First-principles data

[r²SCAN] KNaLaNbO₅(100) (P4/nmm, No. 129), 5.8 Å film: surface energy = 0.9 J/m²
[r²SCAN] HfMoN₂ (P312, No. 149), substitutional Bi impurity at the Mo site (site 3 of 3), 1 in 9: density of states within about 0.4 eV of the Fermi level = 0.318 states/eV per atom
[GGA-PBEsol] CsCl-type CoSi (Pm-3m), Nb substituting for Co, 12.5% Nb (remark: doubtful): net spin moment of the cell = 1.799 μB, largest spin moment on one atom = 0.333 μB
[LDA] TiSnS₃Se, neutral vacant Se site (next to 2 Sn and 1 Ti) in a sheet, 36-atom cell, from the pure elements (remark: doubtful: it includes the strain energy of another functional's geometry): formation energy = 1.3 eV
[LDA] HfGe₂ (P6₂22, No. 180): density of states within about 0.2 eV of the Fermi level = 0.377 states/eV per atom
[HSE06] Sc₂WBiO₈ (Cmmm, No. 65), substitutional N impurity at the O site (next to 2 Sc and 1 W), 1 in 16: substitution energy = 4.9 eV
[r²SCAN] Ti₂NbIn (Fm-3m, No. 225), substitutional Mn impurity at the Ti site, 1 in 16 (remark: doubtful: the cells may be in different spin or electronic states, so their differences needn't come from the stated change): substitution energy = 0.0 eV
[GGA-PBEsol] MgZn₃Se₃Te (P3m1, No. 156), substitutional Bi impurity at the Te site, 1 in 4 (remark: doubtful: the moment doesn't fit the electron count, so bands are partly filled on this k-mesh): net spin moment of the cell = 0.556 μB, largest spin moment on one atom = 0.121 μB
[DD-RSH-CAM] Ba₅SnS₆ (C2/m, No. 12), neutral Ar in an interstitial position, 36-atom cell: theoretical widest gap near the Fermi level = 2.939 eV, theoretical gap between filled and empty levels = 2.939 eV
[GGA-PBEsol] CuBSSe (Cc, No. 9) (remark: without LO-TO splitting): highest zone-center phonon frequency = 639 cm⁻¹
[r²SCAN] TaTi₂Si₃(100) (P2/m, No. 10), 8.4 Å film: density of states within about 0.2 eV of the Fermi level = 0.686 states/eV per atom
[HSEsol] Ti₂O₃, film with its surfaces parallel to the (11-20) planes, about 8 Å thick, with S for the outermost O: theoretical band gap = 0.0 eV
[r2SCAN+D3(BJ)-ATM] D019 WIr₃ (P6₃/mmc, No. 194), substitutional Mg impurity at the Ir site, 1 in 18: density of states within about 0.4 eV of the Fermi level = 0.540 states/eV per atom
[HISS] HfZr₃Sb₂P₂ (Cm, No. 8): density of states within about 0.4 eV of the Fermi level = 0.229 states/eV per atom
[r²SCAN] Hf₅C₄N(010) (Immm, No. 71), 6.9 Å film: mean distance to the nearest neighbour = 2.250 Å, distance between the film's outermost nuclei = 4.654 Å, shortest distance between two atoms = 2.191 Å
[HSE06] Au₃Ag₆In₂ (C2/m, No. 12): theoretical band gap = 0.0 eV